Computed values

Crystal & Symmetry & System & Method & Remark & Result \\
\hline
cubic double perovskite TaAlSr$_{2}$O$_{6}$ & - & - & DFT-r2SCAN & - & computed lowest direct bandgap 4.114 eV \\
Al$_{2}$LiIO$_{6}$ & R3 & - & DFT-HSE06 & - & volume 10.1 Å^3/atom \\
ordered In$_{0.4}$Ga$_{0.6}$P$_{0.8}$As$_{0.2}$ & Cm & pressure: 2 GPa & DFT-r2SCAN & - & volume 22.2 Å^3/atom \\
TlInF$_{6}$ & R$\bar{3}$ & - & DFT-PBEsol & - & bulk modulus B 20 GPa \\
TaF$_{3}$Br & C2/m & - & HSE06+D3(BJ) & without LO-TO splitting & highest phonon wavenumber at q = 0 (without LO–TO splitting) 676 1/cm \\
ordered ZrRu$_{2}$Sn$_{0.25}$Ge$_{0.75}$ & Pm$\bar{3}$m & - & PET-OMat-S (machine-learned potential) & - & volume 15.9 Å^3/atom \\
RhPbNaH$_{6}$ & F$\bar{4}$3m & - & DFT-HSE06 & - & computed E$_{g}$ 2.69 eV \\
CrNi3Te4 & R3m & spins parallel & DFT-PBEsol & - & N(E) within ~0.4 eV of E$_{F}$ 0.757 states/eV per atom; spin polarisation of the electronic states near the Fermi level -13.29 %; largest local magnetic moment (spin contribution) 1.097 Bohr magnetons \\
ordered Hf$_{0.5}$Ti$_{1.5}$P & I4mm & - & PET-OMat-S (machine-learned potential) & - & lowest ω$_{opt}$(Γ) (< 0 if imaginary) 122.5 1/cm \\
SnZrSe$_{2}$Te$_{2}$ & P$\bar{3}$m1 & - & vdW-DF3-opt1 & doubtful: it includes the strain energy of another functional's geometry & formation energy per atom -0.71 eV per atom \\
Ag$_{8}$Nb & I4/mmm & - & SevenNet-0 (machine-learned potential) & - & bulk modulus B 97 GPa \\
Zn$_{2}$B$_{2}$SiO$_{7}$ & P$\bar{4}$2$_{1}$m & - & SevenNet-0 (machine-learned potential) & - & formation energy per atom -2.14 eV per atom \\